Task: estimate the DFT-r2SCAN result for Ag4Mg2F9 (C2/c, No. 15).
Answer: formation energy per atom -2.20 eV/atom

Task: estimate the DFT-r2SCAN result for Sr2Pt2O7 (Fd-3m, No. 227).
Answer: Pt atomic magnetic moment μ(Pt) 0.28 μ_B

Q: What does GW (G₀W₀@r2SCAN) give for Ba2LuTaO6 (Fm-3m)?
A: The computed smallest direct gap is 5.56 eV, the quasiparticle weight at the valence band maximum is 0.76, the Z(CBM) is 0.83, the computed band gap with SOC is 5.32 eV and the computed lowest direct bandgap including spin-orbit interaction is 5.32 eV.

Q: What does r2SCAN+U+rVV10 give for Fe2(TeO3)Cl2 (P2_1/m, No. 11)?
A: The effective electron mass at 3° to the a direction is 1.4 m_e, the me*[010] is 2.5 m_e and the electron effective mass in a direction tilted 3 degrees from the perpendicular to the ab plane is 2.7 m_e.

Task: estimate the DFT-r2SCAN result for MgZrPtZn (F-43m, No. 216).
Answer: N(EF) 0.46 per eV per atom

Q: What does DFT-r2SCAN give for GdRu3B2 (P6/mmm, No. 191)?
A: The worst-axis resistivity scaling figure of merit ρ0 × λ is 13.0 ×10⁻¹⁶ Ω m² and the transport spin polarisation is -8 %.

Q: What does DFT-r2SCAN give for CaZnGa (C2/m, No. 12)?
A: The mean atoms-in-molecules (AIM) basin volume for Ca is 14.3 Å3, the mean atoms-in-molecules (AIM) basin volume for Zn is 22.4 Å3 and the mean atoms-in-molecules (AIM) basin volume for Ga is 25.4 Å3.

Q: What does r2SCAN shifted to the HSE06 gap give for Li5AmO6 (C2/m, No. 12)?
A: The computed onset–gap separation (E_onset − E_gap) is 0.19 eV, the absorption threshold for vertical transitions at α = 10 μm⁻¹ is 3.10 eV, the linear absorption coefficient (direct transitions, 589 nm) is 0.57 per μm and the limiting efficiency of a 0.5-micrometre-thick solar cell based on the direct absorption spectrum is 15.3 %.

Task: estimate the r2SCAN+rVV10 result for PtSnBi3 (C2/m, No. 12).
Answer: worst-axis resistivity scaling figure of merit ρ0 × λ 33.6 ×10⁻¹⁶ Ω m²

Q: What does DFT-r2SCAN give for Ta2Nb3O12 (Pbcn, No. 60)?
A: The elastic tensor component C44 is 39.7 GPa, the elastic tensor component C55 is 20.8 GPa and the elastic tensor component C66 is 24.5 GPa.

Q: What does r2SCAN+rVV10 give for K2CdZr(C2O4)4·8H2O (I-4, No. 82)?
A: The valence-band separation Ev1 − Ev2 is 0.18 eV.

Q: What does DFT-r2SCAN give for Mg2Pt5Sn (Pbam)?
A: The cell volume per atom is 15.8 Å3/atom.